Simulation summary

When CaAuInGa in Cmc2₁, no. 36 is calculated with DFT (PBEsol), the calculated energy band gap is 0.00 eV.
When O substituting for N (next to 3 Cr and 3 Ti) in CrTi2ZrN4 in R3m (1 in 16) is calculated with DFT (PBEsol), the unit-cell edge length a is 3.045 angstrom, the lattice parameter c is 29.00 angstrom, the ⟨dNN⟩ (dopant site, 6-fold coordination) is 2.182 angstrom and the relative variation of the volume per atom is 0.257 %.
When Sr₂Pd₄P₃(100) surface in I4̄m2, no. 119 (d_slab = 4.2 Å) is calculated with hybrid DFT (HSE06), the calculated energy band gap is 0.00 eV.
We ran DFT (r2SCAN) on a N-for-O substitution (N_{O}) (site 1 of 4) in HfVO₄ in C2/m, no. 12 (1-in-24 replacement) and found that its total spin moment per cell is 5 Bohr magnetons and its largest atomic spin magnetic moment is 0.794 Bohr magnetons.
When NiTi(100) surface in Pnma, no. 62 (d_slab = 10.2 Å) is calculated with DFT (PBEsol), the vacuum work function is 3.36 eV.
When UIr₂Si₂(100) surface in P4/nmm, no. 129 (d_slab = 8.1 Å) is calculated with DFT (PBEsol) (remark: not the ground state), the mean nearest-neighbor separation is 2.482 angstrom, the film thickness (nucleus to nucleus) is 6.518 angstrom and the shortest interatomic distance d_min is 2.344 angstrom.
When RuIrO₄ in Cmmm, no. 65 is calculated with LDA (VWN), the mean density of states in a window of roughly ±0.2 eV centred on EF is 0.469 states/eV per atom.
We ran SOGGA on beta-UCdO₄(010) surface (d_slab = 7.1 Å) and found that its ionization energy is 6.68 eV.
When the (11-20) surface of Pb3Sn2STe4 in R3m (8.9 Å film) is calculated with hybrid DFT (HSE06), the ionization energy is 4.92 eV.
When a neutral Rh antisite on the La site (Rh_{La}) in LaRuRhAs₂ in I4̄m2, no. 119 (supercell size: 25 atoms, reference: pure elements) is calculated with hybrid DFT (HSE06) (remark: doubtful: it includes the strain energy of another functional's geometry), the ΔEf is 3.46 eV.
We ran DFT (r2SCAN) on orthorhombic tungsten diphosphide(100) surface (d_slab = 9.5 Å) and found that its E_surf is 2.56 J/m2.
When RbCdBiBr2Cl4 in C2 is calculated with LAK (remark: doubtful: it includes the strain energy of another functional's geometry), the formation energy is -1.51 eV per atom.
We ran LAK on a neutral vacant O site (Va_{O}) (next to 1 Al) in CdAl₂SnO₆ in P3̄m1, no. 164 (calculated in a cell of 30 atoms) and found that its calculated largest eigenvalue gap in the neighborhood of the Fermi level is 0.797 eV and its calculated electronic gap between occupied and empty levels is 0.797 eV.
We ran PET-OMat-S (machine-learned potential) on a neutral Ir antisite on the Rh site (Ir_{Rh}) in BaRhIrSn₂ in P4/nmm, no. 129 (supercell size: 30 atoms, reference: pure elements) and found that its ΔEf is 0.47 eV.
We ran DFT (PBEsol) on Y₄Ag₃Zn(110) surface in P4/mmm, no. 123 (d_slab = 7.5 Å) and found that its vacuum work function is 3.39 eV.
When a neutral native Ge interstitial (Geᵢ) in Sc₃Ge₄ in Cmcm, no. 63 (calculated in a cell of 42 atoms) is calculated with DFT-LDA, the mean density of states in a window of roughly ±0.4 eV centred on EF is 0.376 states/eV per atom.